When a Cl atom (in Cl3Hf; bonded to Hf, and to 3 Ta of the surface; one of 2 alike) of the adsorbed product of the step HfCl4 → HfCl3* + Cl* on bare Ta(110) slab (coverage = 0.81/nm2) is calculated with r2SCAN+rVV10 (remark: the product may have lower forms), the bond length Cl-Hf is 2.58 Å, the shortest bond length Cl-Ta (to the surface) is 2.65 Å, the longest bond length Cl-Ta (to the surface) is 2.69 Å and the height above the adsorbate-free surface's top heavy atom is 2.0 Å.

We ran r2SCAN+rVV10 on a Cl atom (bonded to Hf, and to Hf of the surface; accepting an H bond from O) of intact adsorbed HfCl4 on hydroxylated monoclinic HfO$_{2}$ (001) facet with 7.6 μ-OH groups per nm² (coverage = 0.95/nm2) (remark: partly dissociated, with a bond stretched by over 18%) and found that its bond length Cl-Hf is 2.50 Å, its bond length Cl-Hf (to the surface) is 2.66 Å, its hydrogen-bond length from H to its acceptor (accepted from O) is 2.45 Å and its height above the adsorbate-free surface's top heavy atom is 1.3 Å.